Calculated properties

* B2NP in P-6m2, in the B2NAs lattice: rev-vdW-DF2 average nearest-neighbor distance ⟨d_NN⟩ 1.757 Å, average nearest-neighbor distance at the 3-coordinate P site 1.757 Å
* ordered Ba0.5Sr0.5NbO3 in P4/mmm: SevenNet-0 (machine-learned potential) (remark: without LO-TO splitting) top zone-centre optical mode 583 cm-1
* MnFeTi4O8 in F-43m, +1% biaxial strain in the (001) plane: DFT-PBEsol mass per unit volume 4.738 g/cm3, average nearest-neighbor distance ⟨d_NN⟩ 1.984 Å, shortest center-to-vertex distance in the Ti coordination polyhedron 2.028 Å, longest Ti bond length in the first coordination shell 2.045 Å, strain perpendicular to the (001) plane -1.396 %
* Co3InO6 in R3: DFT-PBEsol (remark: doubtful) electron band mass 4.42 m₀
* VS2 in Pnnm: DFT-PBEsol volume per atom 15.5 Å^3/atom
* C2Si3O10 in C2: DFT (r2SCAN) mass per unit volume 1.984 g/cm3, average nearest-neighbor distance ⟨d_NN⟩ 1.476 Å, unit-cell parameter a 8.922 Å, b lattice parameter 10.95 Å, lattice parameter c 6.271 Å, lattice angle β of the conventional cell 132.8 degrees
* ordered Al1.5Ga0.5O3 in R-3, R-3 ordering, 29% unlike pairs: LAK (remark: doubtful: it includes the strain energy of another functional's geometry) relative energy E_rel (reference: R3 ordering) 1.154 meV/atom
* VF2 in P4_2/mnm, biaxial ε_∥ = -0.5%, (001) plane: DFT-PBE strain perpendicular to the (001) plane 0.416 %
* Mn3FeNi12 in P4/mmm, +3% biaxial strain in the (001) plane: DFT (LDA) unit-cell parameter a 3.558 Å, lattice parameter c 13.34 Å, mass per unit volume 9.098 g/cm3, average nearest-neighbor distance ⟨d_NN⟩ 2.432 Å, shortest center-to-vertex distance in the Mn coordination polyhedron 2.435 Å, longest Mn bond length in the first coordination shell 2.516 Å
* HfNbN2 in P-6m2: DFT-PBE density of states within about 0.2 eV of the Fermi energy 0.350 states/eV per atom, ⟨v_F⟩ 4.527 10⁵ m/s
* VSiC2 in P3m1, in the WSiC2 lattice: DFT (r2SCAN) density of states within about 0.2 eV of the Fermi energy 0.279 states/eV per atom
* SnGe in Imm2, +2% biaxial strain in the (010) plane: DFT (r2SCAN) volume per atom 29.6 Å^3/atom